With DFT-r2SCAN, we obtain for the neutral yttrium vacancy (V_Y) in LaY4Ag5 in P4/mmm, no. 123 a change of the net moment by a vacancy of 0.00 μB.
With DFT-HSE06, we obtain for SiN2 in Pa-3 a computed least direct gap of 7.32 eV.